InAlO3 (Pm-3m) / DFT (PBE) / density of electronic states g(E) within roughly 0.2 eV on either side of the Fermi level 0.270 states/eV per atom / shear modulus (VRH average) 81.54 GPa / aggregate Young's modulus Y (VRH) 212.4 GPa / C11 265.6 GPa / C12 136.1 GPa / C44 95.11 GPa
WSTe (R3m), +1% (0001) biaxial strain / PBE+D3(BJ) / mean atomic volume 20.9 Å³ per atom
Ti4CN3 (Pm-3m), pressurized to 10 GPa / DFT (PBEsol) / softest optical mode frequency at q = 0 (negative if unstable) 289.2 cm^-1
akimotoite (magnesium metasilicate) (R-3), -3% biaxial (0001) strain at constant perpendicular cell length / DFT (PBEsol) / energy difference ΔE with respect to the unstrained lattice 30.29 meV per atom / mean biaxial stress (tension positive) -19.15 GPa
Y2GaAlN4 (Imma), ordering with Imma symmetry, 62% of pairs unlike / TPSS (remark: doubtful: it includes the strain energy of another functional's geometry) / energy relative to the P2/m ordering 64.55 meV per atom
Cu4Zn4AsP3 (P-43m) / DFT (PBEsol) / density of electronic states g(E) within roughly 0.4 eV on either side of the Fermi level 0.092 states/eV per atom
TiMo2B6 (R-3m) / SevenNet-l3i5 (machine-learned potential) / mean atomic volume 8.7 Å³ per atom
SnSi3 (P-4m2) / PET-OMat-S (machine-learned potential) / mean atomic volume 23.8 Å³ per atom
Pd6GeSi2 (P-62m), +1.5% uniaxial strain parallel to [11-20] / DFT (PBEsol) / mean atomic volume 14.2 Å³ per atom
Tl3NSe3 (R3m) / DFT (r2SCAN) / E_f 0.05 eV per atom
Zn4TeSe3 (P-43m) / DFT (r2SCAN) / CBM effective mass 0.13 m_e
HfSnSe2Te2, sheet / DFT (PBEsol) (remark: doubtful) / vacuum work function 5.48 eV
TaNb3As2Sb2 (Cm) / PET-OMAD-S (machine-learned potential) / shear modulus (VRH average) 70.23 GPa / aggregate Young's modulus Y (VRH) 181.7 GPa
HfTiSe4 (Cmmm), +4.5% uniaxial strain parallel to [100] / DFT (LDA) / density of electronic states g(E) within roughly 0.2 eV on either side of the Fermi level 0.149 states/eV per atom / energy difference ΔE with respect to the unstrained lattice 21.45 meV per atom / stress along the uniaxial loading direction (positive for tension) 6.324 GPa
W4VN5 (I4/m), at 4.5 GPa / DFT (LDA) (remark: doubtful) / net spin moment 0.20 μB per atom
TiNbVN3 (C2/m) / DFT (PBE) / mean atomic volume 9.7 Å³ per atom